DFT results

monoclinic Pb4SnSe2Te3 (0 1 0) (C2/m, #12) (4.4 Å thick layer) was studied in HSE (remark: doubtful: it includes the strain energy of another functional's geometry), where its surface energy equals 0.16 J m-2. trigonal MgPd3Cu2 (10-10) (P-3m1, #164) (3.7 Å thick layer) was studied in GGA-PBEsol, where its surface energy equals 1.90 J m-2. tetragonal Y3Cu2Al (1 1 0) (P4/mmm, #123) (9.7 Å thick layer) was studied in OFR2 (remark: doubtful: it includes the strain energy of another functional's geometry), where its surface energy equals 1.17 J m-2. Within GGA-PBEsol, monoclinic Ag4ZnIn2 (1 0 0) (C2/m, #12) (11.9 Å thick layer) is found to have a surface energy of 0.84 J m-2. Within GGA-PBEsol, hexagonal Mg2RuSn (11-20) (P63/mmc, #194) (9.1 Å thick layer) is found to have a surface energy of 1.17 J m-2. Within GGA-PBEsol, tetragonal BaMgPt2Al (1 0 0) (I-4m2, #119) (4.3 Å thick layer) is found to have a surface energy of 0.93 J m-2. trigonal ScAgSe2 (10-10) (P-3m1, #164) (16.7 Å thick layer) was studied in LDA (remark: doubtful: it includes the strain energy of another functional's geometry), where its surface energy equals 0.73 J m-2. cubic MgAg2Zn (1 1 0) (Fm-3m, #225) (6.8 Å thick layer) was studied in MACE-MPA-0 (machine-learned potential), where its surface energy equals 0.77 J m-2. Within GGA-PBEsol, monoclinic Y6N5F (0 1 0) (C2/m, #12) (15.5 Å thick layer) is found to have a surface energy of 2.71 J m-2. The (11-20) surface of YNi4GaAl2 (R-3m) (8.0 Å film) was studied in HSE (remark: doubtful: it includes the strain energy of another functional's geometry), where its surface energy equals 1.65 J m-2. Within r²SCAN, hexagonal WMoGe2 (11-20) (P-6m2, #187) (9.5 Å thick layer) is found to have a surface energy of 2.14 J m-2. Heusler HfPd2Sn (1 1 0) (Fm-3m, #225) (4.6 Å thick layer) was studied in r²SCAN, where its surface energy equals 1.34 J m-2. Within PET-MAD-S 1.6 (machine-learned potential), orthorhombic TiPt5 (1 0 0) (Cmmm, #65) (5.8 Å thick layer) is found to have a surface energy of 2.40 J m-2. Within r2SCAN+D3(BJ)-ATM+SOC, trigonal Rb2NaIrBr6 (10-10) (P-3m1, #164) (12.7 Å thick layer) (remark: doubtful: it includes the strain energy of another functional's geometry) is found to have a surface energy of 0.15 J m-2. Within GGA-PBEsol, monoclinic Ti8AlSb2 (1 0 0) (C2/m, #12) (13.3 Å thick layer) is found to have a surface energy of 1.46 J m-2. Within GGA-PBEsol, the (001) surface of AgNiO2 (C2/c) (5.0 Å film) is found to have a surface energy of 0.58 J m-2. Within GGA-PBEsol, orthorhombic NiAu6Cu5 (0 0 1) (Immm, #71) (17.9 Å thick layer) is found to have a surface energy of 1.42 J m-2. The (010) surface of BeZn3SeTe3 (Cm) (10.3 Å film) was studied in r²SCAN, where its surface energy equals 0.28 J m-2. Within r²SCAN, tetragonal Sc5IrIn4 (1 1 0) (P4/mmm, #123) (8.9 Å thick layer) is found to have a surface energy of 1.16 J m-2. Within HSE, orthorhombic BaSrAl2 (1 1 0) (Cmcm, #63) (8.8 Å thick layer) (remark: doubtful: it includes the strain energy of another functional's geometry) is found to have a surface energy of 0.65 J m-2. The (010) surface of PtNiCu2Al6 (Cm) (4.1 Å film) was studied in GGA-PBEsol, where its surface energy equals 1.51 J m-2. tetragonal Mg2IrSi2 (1 0 0) (P4/mbm, #127) (15.5 Å thick layer) was studied in HSE (remark: doubtful: it includes the strain energy of another functional's geometry), where its surface energy equals 1.81 J m-2. tetragonal IrPt (1 0 0) (P4/nmm, #129) (9.6 Å thick layer) was studied in HSE (remark: doubtful: it includes the strain energy of another functional's geometry), where its surface energy equals 2.71 J m-2. trigonal YScSe2 (11-20) (P-3m1, #164) (9.5 Å thick layer) was studied in GGA-PBEsol, where its surface energy equals 1.04 J m-2.